Simulation summary

r2SCAN on HSE06 geometries run on c-Si, nearest-neighbor Au_Si–O_i pair, charge 0, spin 1/2, about Cs symmetry, nucleus: Si with 4 Si at 2.35 to 2.36 Å, 2.36 Å from the atom with the most spin, mean of 2 alike finished: net spin on the atom (in its Voronoi cell) = 0.038 electrons